Relaxed structures from a DFT study of interstitial Li at the C core of the basal 90° Shockley partial in SiC (P63mc)

They can include metastable forms and reference structures, such as a clean host or a free molecule. Learned potentials proposed many of the starting structures, and made any amorphous part.

The defect in the dipole's cell (C448LiSi448, net moment 1 μB), relaxed in r2SCAN:
897
Lattice="19.5527 -20.1928 -1.5565 17.7566 20.1928 1.5522 0 0 12.3107" pbc="T T T"
C 8.884 -5.492 -0.054
Si 8.884 -2.406 -0.11
C 17.576 -17.965 -0.01
Si 19.367 -17.343 -0.003
C 19.454 -15.449 -0.006
Si 15.938 -14.793 -0.009
Si 21.242 -14.825 -0.005
C 15.97 -12.903 -0.01
C 21.283 -12.923 -0.009
Si 14.205 -12.271 -0.011
Si 19.512 -12.288 -0.009
Si 24.853 -12.313 -0.015
C 14.204 -10.397 -0.013
C 19.521 -10.396 -0.011
C 24.866 -10.402 -0.012
Si 12.428 -9.783 -0.014
Si 17.742 -9.764 -0.011
Si 23.084 -9.758 -0.011
Si 28.433 -9.763 -0.014
C 12.41 -7.909 -0.02
C 17.721 -7.872 -0.013
C 23.077 -7.847 -0.01
C 28.441 -7.834 -0.008
Si 8.883 -7.344 -0.031
Si 14.169 -7.274 -0.016
Si 19.49 -7.241 -0.012
Si 24.858 -7.2 -0.009
Si 30.233 -7.207 -0.016
C 14.126 -5.397 -0.016
C 19.439 -5.351 -0.012
C 24.83 -5.288 -0.004
C 30.259 -5.29 -0.02
Si 5.401 -4.821 -0.009
Si 10.635 -4.844 -0.032
Si 15.871 -4.743 -0.014
Si 21.203 -4.708 -0.012
Si 32.078 -4.69 -0.009
Si 26.619 -4.62 0.031
C 10.619 -2.991 -0.039
C 5.476 -2.935 0.001
C 15.771 -2.853 -0.012
C 21.091 -2.812 -0.016
C 32.16 -2.785 -0.014
Si 3.776 -2.244 0.025
Si 13.979 -2.243 -0.018
Si 19.272 -2.199 -0.012
Si 24.645 -2.117 0.01
Si 30.373 -2.108 -0.027
C 13.781 -0.357 0.005
C 19.069 -0.313 -0.01
C 36.004 -0.305 -0.001
C 26.565 -2.685 0.091
C 4.028 -0.352 0.089
Si 5.903 0.225 0.149
Si 27.172 0.538 0.369
Si 9.333 0.211 1.315
C 8.038 -3.073 1.422
Si 25.083 0.534 1.401
C 20.228 -17.981 1.54
Si 22.036 -17.364 1.546
C 22.119 -15.467 1.536
C 16.805 -15.431 1.53
Si 23.919 -14.854 1.53
Si 18.583 -14.807 1.531
C 13.326 -12.88 1.529
C 18.622 -12.912 1.529
C 23.954 -12.942 1.526
Si 16.856 -12.279 1.528
Si 22.178 -12.297 1.529
C 11.549 -10.407 1.526
C 16.859 -10.396 1.526
C 22.191 -10.396 1.528
C 27.539 -10.412 1.525
Si 9.773 -9.804 1.525
Si 15.083 -9.772 1.526
Si 20.408 -9.762 1.528
Si 25.76 -9.757 1.527
C 9.763 -7.939 1.514
C 15.062 -7.889 1.522
C 20.392 -7.863 1.527
C 25.762 -7.835 1.53
Si 11.524 -7.31 1.52
Si 16.823 -7.254 1.525
Si 22.168 -7.227 1.528
Si 27.548 -7.19 1.535
C 6.242 -5.471 1.528
C 11.499 -5.444 1.517
C 16.772 -5.369 1.524
C 22.121 -5.333 1.528
C 27.557 -5.27 1.547
Si 8.015 -4.901 1.482
Si 13.235 -4.774 1.519
Si 18.527 -4.725 1.525
Si 23.894 -4.678 1.532
Si 29.383 -4.657 1.533
C 13.152 -2.884 1.524
C 18.414 -2.832 1.525
C 23.779 -2.783 1.533
C 29.453 -2.76 1.534
Si 11.373 -2.287 1.506
Si 16.61 -2.215 1.528
Si 21.943 -2.176 1.528
Si 33.113 -2.174 1.53
C 11.132 -0.402 1.548
C 16.398 -0.329 1.544
C 21.702 -0.294 1.525
C 33.356 -0.281 1.503
Si 19.904 0.328 1.532
Si 35.156 0.336 1.528
Si 29.925 0.395 1.525
C 8.964 2.106 1.459
C 14.391 2.18 1.541
C 19.732 2.22 1.535
C 24.915 2.386 1.549
Si 10.754 2.759 1.524
Si 16.162 2.821 1.537
Si 21.475 2.865 1.535
Si 31.857 2.895 1.546
C 5.249 4.691 1.544
C 10.691 4.662 1.532
C 16.073 4.713 1.538
C 21.401 4.749 1.543
C 31.921 4.781 1.545
Si 7.057 5.303 1.518
Si 12.474 5.316 1.536
Si 17.843 5.355 1.539
Si 23.151 5.403 1.55
Si 28.428 5.46 1.549
C 7.078 7.225 1.531
C 12.446 7.227 1.539
C 17.801 7.25 1.542
C 23.12 7.282 1.548
C 28.427 7.324 1.543
Si 10.656 7.853 1.539
Si 16.016 7.87 1.542
Si 21.343 7.886 1.544
Si 26.652 7.918 1.549
C 10.658 9.771 1.543
C 16.007 9.764 1.544
C 21.328 9.763 1.544
C 26.644 9.778 1.54
Si 14.229 10.402 1.545
Si 19.557 10.394 1.545
Si 24.868 10.384 1.542
C 14.249 12.307 1.548
C 19.568 12.284 1.548
C 24.865 12.252 1.54
Si 16.038 12.928 1.549
Si 21.343 12.895 1.547
C 2.876 -2.876 1.554
Si 6.356 -2.373 1.555
Si 27.661 -2.094 1.607
C 1.331 -0.319 1.561
Si 3.135 0.298 1.583
Si 14.569 0.284 1.556
C 3.349 2.19 1.562
C 30.083 2.289 1.559
Si 5.18 2.788 1.559
Si 26.665 2.992 1.601
C 26.667 4.847 1.573
C 16.091 14.822 1.553
C 21.381 14.776 1.551
Si 17.886 15.447 1.555
C 17.997 17.344 1.562
Si 16.25 17.993 1.557
C 28.155 -0.24 1.738
C 6.719 -0.539 1.8
C 8.244 -0.542 2.571
Si 8.79 -2.37 2.936
C 8.876 -5.493 3.035
Si 10.612 -4.827 3.045
C 10.565 -2.932 3.048
Si 24.687 -2.121 3.041
C 24.418 -0.238 2.997
C 30.817 -0.249 3.016
Si 22.564 0.359 3.043
Si 7.938 2.723 2.999
C 7.953 4.643 3.041
C 17.571 -17.964 3.069
Si 19.362 -17.341 3.075
C 19.451 -15.448 3.071
Si 15.949 -14.78 3.069
Si 21.239 -14.823 3.072
C 15.976 -12.895 3.068
C 21.281 -12.921 3.068
Si 14.208 -12.273 3.069
Si 19.51 -12.287 3.069
Si 24.855 -12.314 3.063
C 14.206 -10.4 3.066
C 19.52 -10.396 3.067
C 24.867 -10.402 3.066
Si 12.43 -9.788 3.063
Si 17.741 -9.765 3.066
Si 23.084 -9.758 3.067
Si 28.432 -9.762 3.066
C 12.415 -7.918 3.055
C 17.72 -7.873 3.064
C 23.077 -7.847 3.067
C 28.441 -7.833 3.075
Si 8.882 -7.347 3.054
Si 14.171 -7.277 3.058
Si 19.489 -7.242 3.065
Si 24.859 -7.202 3.068
Si 30.233 -7.207 3.077
C 14.129 -5.4 3.055
C 19.436 -5.353 3.065
C 24.833 -5.292 3.068
C 30.261 -5.291 3.085
Si 5.399 -4.827 3.078
Si 15.872 -4.743 3.061
Si 21.201 -4.709 3.066
Si 32.085 -4.698 3.076
Si 26.622 -4.623 3.075
C 5.476 -2.95 3.097
C 15.768 -2.85 3.064
C 21.084 -2.817 3.065
C 32.179 -2.803 3.081
C 26.574 -2.69 3.078
Si 3.77 -2.253 3.095
Si 13.974 -2.245 3.065
Si 19.267 -2.2 3.065
Si 30.41 -2.112 3.071
C 3.955 -0.353 3.126
C 13.701 -0.362 3.116
C 19.056 -0.315 3.062
C 35.992 -0.303 3.081
Si 11.823 0.221 3.145
Si 0.493 0.32 3.101
Si 17.256 0.311 3.068
Si 32.56 0.361 3.054
C 6.064 2.126 3.086
C 11.668 2.122 3.083
C 17.08 2.205 3.071
C 22.361 2.246 3.076
C 32.709 2.256 3.079
C 27.528 2.378 3.148
Si 13.461 2.783 3.08
Si 18.833 2.843 3.071
Si 24.076 2.929 3.099
Si 34.483 2.872 3.08
Si 29.278 3 3.094
C 13.382 4.682 3.076
C 18.746 4.73 3.077
C 24.034 4.801 3.1
C 29.301 4.852 3.083
Si 9.76 5.28 3.067
Si 15.162 5.335 3.078
Si 20.505 5.373 3.08
Si 25.786 5.446 3.107
Si 31.071 5.439 3.083
C 9.759 7.208 3.076
C 15.124 7.239 3.08
C 20.465 7.261 3.082
C 25.772 7.312 3.091
Si 7.978 7.86 3.074
Si 13.335 7.86 3.08
Si 18.686 7.877 3.081
Si 23.996 7.903 3.086
Si 29.311 7.922 3.083
C 13.332 9.766 3.083
C 18.672 9.764 3.083
C 23.983 9.769 3.082
Si 11.553 10.418 3.082
Si 16.898 10.398 3.083
Si 22.209 10.386 3.083
C 11.567 12.342 3.086
C 16.916 12.296 3.087
C 22.211 12.264 3.085
Si 13.364 12.95 3.086
Si 18.696 12.915 3.088
Si 23.984 12.859 3.08
C 13.408 14.85 3.088
C 18.747 14.805 3.092
Si 20.531 15.423 3.093
Si 15.218 15.466 3.091
C 15.323 17.364 3.093
Si 18.901 17.976 3.103
Si 5.748 0.232 3.176
Si 27.876 0.565 3.443
Si 8.306 0.204 4.332
C 8.043 -3.021 4.519
Si 29.969 0.541 4.473
C 8.792 2.074 4.529
C 20.224 -17.979 4.613
Si 22.03 -17.359 4.618
C 22.117 -15.464 4.61
C 16.803 -15.433 4.609
Si 18.582 -14.809 4.611
Si 23.916 -14.85 4.605
C 13.324 -12.887 4.608
C 18.622 -12.912 4.608
C 23.953 -12.94 4.602
Si 16.856 -12.279 4.608
Si 22.177 -12.296 4.606
C 11.551 -10.408 4.603
C 16.859 -10.396 4.606
C 22.191 -10.396 4.606
C 27.539 -10.413 4.603
Si 9.774 -9.809 4.602
Si 15.083 -9.771 4.604
Si 20.409 -9.761 4.605
Si 25.76 -9.756 4.605
C 9.766 -7.948 4.59
C 15.061 -7.887 4.6
C 20.394 -7.861 4.604
C 25.761 -7.833 4.608
Si 11.527 -7.32 4.588
Si 16.823 -7.254 4.602
Si 22.17 -7.224 4.605
Si 27.543 -7.181 4.614
C 6.25 -5.469 4.608
C 11.505 -5.455 4.578
C 16.772 -5.369 4.601
C 22.128 -5.327 4.605
C 27.534 -5.246 4.626
Si 8.014 -4.879 4.568
Si 13.246 -4.795 4.596
Si 18.527 -4.726 4.603
Si 23.905 -4.671 4.604
Si 29.338 -4.606 4.61
C 2.878 -2.869 4.634
C 13.181 -2.914 4.599
C 18.415 -2.834 4.603
C 23.814 -2.768 4.595
C 29.336 -2.632 4.606
Si 11.412 -2.366 4.612
Si 6.362 -2.307 4.63
Si 16.615 -2.217 4.602
Si 21.956 -2.174 4.596
Si 33.122 -2.175 4.612
C 1.347 -0.319 4.65
C 16.419 -0.33 4.605
C 21.706 -0.294 4.571
C 33.354 -0.282 4.609
Si 14.608 0.287 4.611
Si 19.908 0.327 4.588
Si 35.151 0.337 4.621
Si 25.124 0.386 4.597
C 3.363 2.187 4.646
C 14.41 2.182 4.608
C 19.729 2.22 4.608
C 24.962 2.284 4.63
C 30.141 2.392 4.622
Si 10.688 2.683 4.594
Si 5.198 2.78 4.642
Si 16.173 2.825 4.609
Si 21.47 2.865 4.612
Si 31.891 2.938 4.62
C 10.657 4.618 4.61
C 5.255 4.685 4.626
C 16.078 4.715 4.614
C 21.398 4.75 4.618
C 26.665 4.834 4.649
C 31.941 4.81 4.62
Si 7.063 5.292 4.599
Si 12.457 5.296 4.612
Si 17.847 5.357 4.616
Si 23.145 5.416 4.626
Si 28.428 5.449 4.632
C 7.08 7.219 4.611
C 12.437 7.215 4.617
C 17.802 7.251 4.62
C 23.117 7.29 4.625
C 28.427 7.317 4.624
Si 10.654 7.854 4.615
Si 16.017 7.87 4.618
Si 21.341 7.889 4.622
Si 26.653 7.915 4.627
C 10.658 9.771 4.62
C 16.007 9.765 4.621
C 21.326 9.764 4.622
C 26.644 9.775 4.618
Si 14.23 10.404 4.621
Si 19.556 10.394 4.623
Si 24.868 10.382 4.62
C 14.249 12.31 4.625
C 19.567 12.283 4.626
C 24.864 12.25 4.618
Si 16.038 12.929 4.626
Si 21.342 12.893 4.625
C 16.09 14.823 4.629
C 21.379 14.773 4.63
Si 17.885 15.449 4.632
C 17.995 17.347 4.64
Si 16.245 17.993 4.635
Si 27.381 -2.066 4.673
C 6.566 -0.409 4.728
Si 3.166 0.295 4.68
Si 26.671 2.974 4.675
C 11.024 -0.535 4.81
C 26.897 -0.234 4.798
C 9.482 -0.576 5.505
Si 8.969 -2.41 5.981
C 17.576 -17.965 6.146
C 19.453 -15.449 6.15
Si 15.939 -14.793 6.147
C 15.97 -12.903 6.146
C 21.283 -12.922 6.147
Si 14.206 -12.272 6.145
Si 19.511 -12.288 6.146
Si 24.853 -12.313 6.141
C 14.205 -10.399 6.142
C 19.521 -10.396 6.144
C 24.866 -10.402 6.144
Si 12.429 -9.787 6.142
Si 17.742 -9.764 6.143
Si 23.084 -9.758 6.145
Si 28.433 -9.763 6.142
C 12.411 -7.913 6.136
C 17.721 -7.872 6.141
C 23.077 -7.847 6.145
C 28.441 -7.834 6.148
Si 8.882 -7.355 6.126
Si 14.171 -7.279 6.14
Si 19.49 -7.241 6.143
Si 24.858 -7.2 6.147
Si 30.233 -7.207 6.14
C 8.888 -5.506 6.102
C 14.13 -5.402 6.139
C 19.439 -5.352 6.141
C 30.259 -5.29 6.136
Si 10.645 -4.889 6.135
Si 5.402 -4.817 6.145
Si 15.876 -4.748 6.141
Si 21.204 -4.708 6.142
Si 32.078 -4.69 6.146
C 10.655 -3.057 6.138
C 15.78 -2.856 6.143
C 21.093 -2.813 6.137
C 32.159 -2.785 6.142
Si 13.995 -2.253 6.142
Si 19.276 -2.199 6.138
Si 30.372 -2.108 6.128
C 19.079 -0.313 6.135
C 24.239 -0.263 6.1
C 30.639 -0.216 6.08
Si 17.274 0.312 6.138
Si 22.497 0.349 6.123
Si 32.492 0.372 6.127
C 11.706 2.124 6.125
C 17.082 2.205 6.148
C 22.351 2.245 6.147
Si 7.954 2.716 6.113
Si 13.483 2.797 6.137
Si 18.836 2.842 6.15
C 7.961 4.638 6.139
C 13.389 4.69 6.15
Si 9.761 5.284 6.143
Si 19.366 -17.342 6.152
Si 21.241 -14.824 6.15
C 24.83 -5.288 6.151
Si 26.619 -4.62 6.186
C 5.478 -2.93 6.155
C 26.565 -2.686 6.246
Si 3.777 -2.242 6.178
Si 24.645 -2.117 6.165
C 13.806 -0.363 6.153
C 4.036 -0.348 6.242
C 36 -0.304 6.153
Si 12.009 0.229 6.188
Si 0.485 0.322 6.172
C 6.096 2.138 6.203
C 32.697 2.257 6.158
C 27.517 2.354 6.226
Si 24.07 2.933 6.152
Si 29.269 2.948 6.176
Si 34.479 2.869 6.162
C 18.748 4.73 6.155
C 24.031 4.802 6.158
C 29.295 4.821 6.169
Si 15.168 5.34 6.151
Si 20.507 5.372 6.158
Si 25.785 5.443 6.181
Si 31.064 5.427 6.161
C 9.76 7.209 6.153
C 15.127 7.241 6.156
C 20.466 7.261 6.161
C 25.771 7.31 6.168
Si 7.978 7.861 6.151
Si 13.337 7.86 6.154
Si 18.686 7.878 6.159
Si 23.995 7.902 6.164
Si 29.312 7.922 6.16
C 13.334 9.764 6.158
C 18.672 9.764 6.161
C 23.983 9.768 6.16
Si 11.555 10.413 6.16
Si 16.898 10.398 6.161
Si 22.21 10.387 6.161
C 11.573 12.33 6.164
C 16.915 12.296 6.164
C 22.213 12.266 6.163
Si 13.367 12.947 6.166
Si 18.696 12.916 6.165
Si 23.988 12.86 6.159
C 13.414 14.846 6.17
C 18.746 14.806 6.17
Si 20.531 15.426 6.172
Si 15.22 15.465 6.169
C 15.328 17.363 6.173
Si 18.902 17.978 6.183
Si 5.912 0.241 6.305
Si 27.172 0.537 6.525
Si 9.402 0.153 7.298
C 8.066 -3.028 7.535
Si 8.026 -4.879 7.623
Si 25.083 0.534 7.557
C 8.992 2.07 7.592
Si 10.784 2.772 7.646
C 20.227 -17.981 7.695
Si 22.035 -17.364 7.701
C 22.118 -15.468 7.692
C 16.805 -15.432 7.686
Si 23.918 -14.854 7.687
Si 18.583 -14.808 7.687
C 13.327 -12.88 7.684
C 18.623 -12.912 7.685
C 23.953 -12.942 7.683
Si 16.856 -12.279 7.683
Si 22.178 -12.297 7.685
C 11.55 -10.407 7.683
C 16.86 -10.396 7.682
C 22.191 -10.396 7.684
C 27.54 -10.413 7.681
Si 9.773 -9.806 7.682
Si 15.084 -9.773 7.682
Si 20.408 -9.762 7.683
Si 25.76 -9.757 7.683
C 9.764 -7.942 7.672
C 15.063 -7.89 7.679
C 20.392 -7.863 7.682
C 25.762 -7.835 7.685
Si 11.529 -7.321 7.682
Si 16.825 -7.256 7.68
Si 22.168 -7.227 7.683
Si 27.548 -7.19 7.691
C 6.252 -5.46 7.679
C 11.509 -5.461 7.683
C 16.776 -5.372 7.679
C 22.121 -5.333 7.683
C 27.556 -5.27 7.702
Si 13.243 -4.784 7.678
Si 18.531 -4.728 7.68
Si 23.894 -4.678 7.687
Si 29.383 -4.657 7.689
C 2.873 -2.876 7.704
C 13.175 -2.893 7.683
C 18.425 -2.835 7.678
C 23.78 -2.783 7.688
C 29.453 -2.76 7.69
Si 6.367 -2.36 7.696
Si 11.401 -2.311 7.672
Si 16.628 -2.218 7.68
Si 21.944 -2.177 7.683
Si 33.112 -2.174 7.686
C 11.194 -0.407 7.717
C 1.324 -0.319 7.71
C 16.446 -0.331 7.678
C 21.702 -0.294 7.68
C 33.355 -0.281 7.659
Si 3.124 0.302 7.727
Si 14.651 0.289 7.679
Si 19.905 0.327 7.685
Si 35.154 0.336 7.684
Si 29.925 0.395 7.681
C 3.344 2.194 7.714
C 14.403 2.182 7.684
C 19.732 2.22 7.69
C 30.083 2.289 7.715
C 24.914 2.386 7.705
Si 5.172 2.798 7.71
Si 16.171 2.827 7.688
Si 21.475 2.864 7.691
Si 31.857 2.895 7.701
C 5.247 4.697 7.7
C 10.694 4.664 7.682
C 16.077 4.716 7.691
C 21.401 4.749 7.698
C 26.667 4.847 7.729
C 31.921 4.781 7.7
Si 7.056 5.302 7.674
Si 12.479 5.32 7.689
Si 17.846 5.357 7.694
Si 23.151 5.403 7.706
Si 28.428 5.46 7.704
C 7.078 7.224 7.688
C 12.447 7.228 7.694
C 17.802 7.251 7.697
C 23.121 7.282 7.703
C 28.428 7.324 7.699
Si 10.656 7.853 7.693
Si 16.017 7.871 7.696
Si 21.344 7.886 7.7
Si 26.652 7.916 7.705
C 10.658 9.77 7.698
C 16.007 9.764 7.699
C 21.328 9.763 7.7
C 26.644 9.776 7.697
Si 14.23 10.402 7.699
Si 19.558 10.394 7.7
Si 24.867 10.381 7.698
C 24.865 12.248 7.696
C 14.249 12.307 7.703
C 19.569 12.285 7.703
Si 16.037 12.928 7.704
Si 21.344 12.895 7.702
C 16.09 14.822 7.708
C 21.382 14.777 7.706
Si 17.884 15.447 7.71
C 17.993 17.343 7.717
Si 16.247 17.993 7.712
Si 27.661 -2.094 7.763
Si 26.665 2.992 7.757
C 6.746 -0.521 7.933
C 28.155 -0.24 7.893
C 8.296 -0.529 8.668
Si 8.807 -2.361 9.084
C 17.572 -17.964 9.225
Si 19.363 -17.342 9.231
C 19.451 -15.449 9.227
Si 15.949 -14.78 9.225
Si 21.24 -14.824 9.228
C 15.977 -12.895 9.224
C 21.282 -12.922 9.224
Si 14.208 -12.273 9.224
Si 19.51 -12.288 9.224
Si 24.855 -12.315 9.218
C 14.206 -10.4 9.222
C 19.52 -10.396 9.223
C 24.867 -10.403 9.221
Si 12.431 -9.789 9.221
Si 17.741 -9.766 9.222
Si 23.085 -9.759 9.222
Si 28.433 -9.763 9.222
C 12.417 -7.92 9.217
C 17.72 -7.873 9.22
C 23.077 -7.848 9.222
C 28.441 -7.834 9.23
Si 8.881 -7.337 9.206
Si 14.173 -7.278 9.217
Si 19.489 -7.242 9.221
Si 24.859 -7.202 9.223
Si 30.233 -7.208 9.232
C 8.876 -5.478 9.183
C 14.135 -5.401 9.214
C 19.437 -5.353 9.221
C 24.833 -5.292 9.223
C 30.26 -5.291 9.241
Si 5.399 -4.824 9.226
Si 10.616 -4.822 9.203
Si 15.88 -4.748 9.218
Si 21.202 -4.71 9.222
Si 32.085 -4.698 9.232
Si 26.622 -4.623 9.231
C 5.476 -2.948 9.232
C 10.569 -2.934 9.193
C 15.792 -2.859 9.218
C 21.086 -2.818 9.221
C 32.179 -2.803 9.237
C 26.573 -2.69 9.233
Si 3.767 -2.253 9.24
Si 14.009 -2.257 9.222
Si 19.271 -2.201 9.222
Si 24.686 -2.121 9.197
Si 30.41 -2.112 9.227
C 13.854 -0.368 9.215
C 19.061 -0.316 9.219
C 35.992 -0.303 9.235
C 24.416 -0.238 9.153
C 30.817 -0.249 9.172
Si 17.267 0.31 9.226
Si 22.561 0.358 9.2
Si 32.56 0.361 9.21
C 6.056 2.127 9.233
C 11.692 2.121 9.222
C 17.079 2.204 9.227
C 22.359 2.245 9.232
C 32.709 2.256 9.234
Si 7.921 2.709 9.153
Si 13.479 2.792 9.229
Si 18.833 2.843 9.227
Si 34.483 2.871 9.236
Si 29.278 3 9.249
C 7.957 4.629 9.193
C 13.389 4.687 9.229
C 18.747 4.73 9.232
C 29.301 4.853 9.239
Si 9.762 5.276 9.219
Si 15.168 5.339 9.233
Si 20.506 5.373 9.236
Si 31.071 5.439 9.239
C 9.759 7.204 9.231
C 15.126 7.241 9.235
C 20.466 7.261 9.238
C 25.771 7.311 9.248
Si 7.978 7.859 9.229
Si 13.337 7.862 9.235
Si 18.686 7.878 9.237
Si 23.995 7.903 9.242
Si 29.311 7.922 9.239
C 13.333 9.767 9.239
C 18.672 9.764 9.239
C 23.983 9.769 9.238
Si 11.553 10.418 9.238
Si 16.898 10.398 9.239
Si 22.211 10.389 9.239
C 11.567 12.341 9.242
C 16.916 12.296 9.242
C 22.214 12.268 9.24
Si 13.364 12.95 9.241
Si 18.696 12.916 9.243
Si 23.989 12.866 9.234
C 13.408 14.85 9.243
C 18.746 14.805 9.247
Si 20.53 15.423 9.246
Si 15.217 15.466 9.246
C 15.322 17.364 9.248
C 3.937 -0.353 9.26
Si 5.721 0.239 9.291
Si 12.067 0.189 9.251
Si 0.492 0.319 9.255
C 27.528 2.378 9.303
Si 24.075 2.929 9.254
C 24.034 4.8 9.255
Si 25.785 5.445 9.263
Si 18.898 17.977 9.256
Li 9.942 0.941 9.381
Si 27.876 0.565 9.598
Si 8.212 0.147 10.604
Si 29.969 0.541 10.629
C 9.765 -7.94 10.744
Si 11.526 -7.309 10.747
C 11.503 -5.443 10.737
Si 8.011 -4.864 10.718
Si 13.244 -4.779 10.75
C 8.034 -3.004 10.667
C 13.173 -2.904 10.746
Si 11.397 -2.278 10.737
C 11.26 -0.452 10.739
C 21.702 -0.294 10.73
Si 19.902 0.326 10.75
C 8.792 2.049 10.687
C 20.227 -17.98 10.769
Si 22.034 -17.363 10.775
C 22.118 -15.467 10.766
C 16.803 -15.434 10.764
Si 23.918 -14.853 10.761
Si 18.582 -14.809 10.767
C 13.323 -12.887 10.763
C 18.622 -12.913 10.764
C 23.953 -12.942 10.758
Si 16.856 -12.279 10.764
Si 22.178 -12.297 10.762
C 11.55 -10.406 10.759
C 16.859 -10.396 10.762
C 22.191 -10.396 10.761
C 27.539 -10.413 10.757
Si 9.773 -9.804 10.756
Si 15.084 -9.77 10.76
Si 20.409 -9.762 10.761
Si 25.76 -9.756 10.76
C 15.062 -7.887 10.758
C 20.394 -7.861 10.76
C 25.761 -7.833 10.763
Si 16.824 -7.254 10.759
Si 22.17 -7.225 10.761
Si 27.543 -7.181 10.769
C 6.248 -5.464 10.76
C 16.774 -5.371 10.759
C 22.127 -5.327 10.761
C 27.534 -5.246 10.781
Si 18.529 -4.727 10.76
Si 23.905 -4.671 10.76
Si 29.338 -4.606 10.765
C 2.881 -2.869 10.786
C 18.419 -2.835 10.761
C 23.813 -2.768 10.752
C 29.336 -2.632 10.762
Si 6.341 -2.316 10.771
Si 16.621 -2.218 10.763
Si 21.955 -2.174 10.754
Si 33.123 -2.175 10.768
Si 27.381 -2.066 10.828
C 6.467 -0.42 10.83
C 1.347 -0.32 10.803
C 16.432 -0.331 10.769
C 33.356 -0.282 10.765
Si 3.166 0.292 10.831
Si 14.629 0.284 10.782
Si 35.153 0.337 10.777
Si 25.123 0.386 10.753
C 3.363 2.183 10.799
C 14.406 2.18 10.767
C 19.727 2.219 10.765
C 24.961 2.284 10.786
C 30.141 2.392 10.778
Si 10.737 2.719 10.788
Si 5.197 2.774 10.799
Si 16.171 2.824 10.767
Si 21.468 2.864 10.768
Si 31.891 2.938 10.775
Si 26.671 2.974 10.83
C 10.663 4.628 10.764
C 5.256 4.681 10.781
C 16.079 4.714 10.77
C 21.398 4.75 10.774
C 26.665 4.834 10.805
C 31.941 4.81 10.776
Si 7.064 5.287 10.755
Si 12.467 5.302 10.769
Si 17.847 5.356 10.772
Si 23.144 5.416 10.782
Si 28.428 5.449 10.787
C 7.081 7.215 10.764
C 12.439 7.217 10.772
C 17.802 7.251 10.775
C 23.116 7.29 10.78
C 28.427 7.318 10.78
Si 10.654 7.853 10.77
Si 16.018 7.871 10.774
Si 21.341 7.889 10.778
Si 26.653 7.916 10.783
C 10.658 9.77 10.775
C 16.007 9.765 10.777
C 21.327 9.766 10.777
C 26.644 9.776 10.774
Si 14.23 10.404 10.777
Si 19.556 10.395 10.778
Si 24.869 10.385 10.775
C 14.249 12.31 10.78
C 19.567 12.284 10.781
C 24.866 12.255 10.772
Si 16.038 12.929 10.781
Si 21.342 12.894 10.78
C 16.09 14.823 10.784
C 21.38 14.774 10.783
Si 17.885 15.449 10.787
C 17.995 17.347 10.794
Si 16.245 17.993 10.79
C 26.897 -0.234 10.953
C 8.941 -0.59 12.051
C 30.639 -0.216 12.236
C 24.239 -0.263 12.256
Si 11.944 0.23 12.284
Si 0.491 0.32 12.33
Si 17.256 0.31 12.312
Si 22.496 0.349 12.28
Si 32.493 0.372 12.283
C 11.698 2.137 12.304
C 17.076 2.204 12.309
C 22.351 2.245 12.303
C 32.697 2.257 12.313
Si 7.955 2.708 12.279
Si 13.477 2.793 12.305
Si 18.832 2.84 12.308
Si 24.069 2.934 12.308
Si 29.269 2.949 12.332
Si 34.479 2.868 12.317
C 7.962 4.635 12.29
C 13.389 4.689 12.307
C 18.746 4.728 12.311
C 24.031 4.803 12.313
C 29.295 4.822 12.325
Si 9.761 5.283 12.306
Si 15.167 5.339 12.308
Si 20.505 5.372 12.314
Si 25.785 5.444 12.336
Si 31.064 5.428 12.317
C 9.76 7.208 12.308
C 15.127 7.24 12.312
C 20.465 7.26 12.316
C 25.771 7.31 12.324
Si 7.978 7.86 12.306
Si 13.338 7.86 12.311
Si 18.685 7.877 12.315
Si 23.995 7.903 12.319
Si 29.311 7.924 12.316
C 13.334 9.765 12.314
C 18.672 9.763 12.316
C 23.983 9.77 12.315
Si 11.555 10.413 12.315
Si 16.898 10.398 12.317
Si 22.211 10.388 12.316
C 11.573 12.33 12.319
C 16.915 12.296 12.32
C 22.214 12.267 12.318
Si 13.367 12.947 12.321
Si 18.696 12.916 12.32
Si 23.988 12.865 12.313
C 13.414 14.846 12.325
C 18.747 14.807 12.324
Si 20.532 15.426 12.325
Si 15.22 15.465 12.325
C 15.329 17.363 12.329
Si 18.904 17.977 12.337
C 6.098 2.126 12.354
C 27.517 2.354 12.382
